Computed values

LC-ωPBE-D3(BJ)/SMD//B3LYP-D4 gives the reaction of the HF2⁻ anion with Si(OH)2F–OSiH3 (model compound for SiO2) that cleaves the Si–O linkage in water (1 M etchant, 4 more waters treated explicitly, associative channel) (remark: this method missed its lab check; the change with temperature is unreliable) a log10 of the Eyring rate constant per bond (s⁻¹) at 80 °C and 1 M etchant of 5.8. r²SCAN-D4/SMD//B3LYP-D4 gives Ge–Si bond cleavage in Ge(SiH3)(OH)F-SiH3 (a cluster model of SiGe) by HF in aqueous solution (1 M etchant, 3 more waters treated explicitly, associative channel) (remark: this method missed its lab check; the change with temperature is unreliable; ωB97M-V's barriers for Ge and SiGe are far above those from measured etch rates) a log10 of the Eyring rate constant per bond (s⁻¹) at 80 °C and 1 M etchant of -11.0. LC-ωPBE-D3(BJ)/SMD//B3LYP-D4 predicts that the Si–N bond-breaking reaction between HF2⁻ and a cluster mimicking silicon nitride (Si(NH2)2(OH)-NHSiH3) under aqueous conditions (1 M etchant, 6 more waters treated explicitly, associative channel) (remark: this method missed its lab check; the change with temperature is unreliable; probably overstates the barrier, as another protonated group would leave first; a lower path may exist; ωB97M-V's Si-N barriers are far below those from measured etch rates) has a log10 of the Eyring rate constant per bond (s⁻¹) at 80 °C and 1 M etchant of 3.5.